First-principles data

We ran transition-state theory on HSE06-D3(BJ)//r2SCAN+rVV10 on the reaction C2H5S2* → C2H4S + S* + H* at a full inhibitor layer of 1,2-ethanedithiol (bound by ethanedithiol + OH* → C2H5S2* + H2O; 3.3 per nm²) on amorphous HfO2 with 6.7 OH per nm² (1.19 nm² cell) (remark: r2SCAN+rVV10 missed its lab check on layers' densities and losses; one patch of a glass that a learned potential made; with estimated vibrations) and found that its log10[k₊ (s⁻¹)] for the forward reaction at 250 °C is -7.3.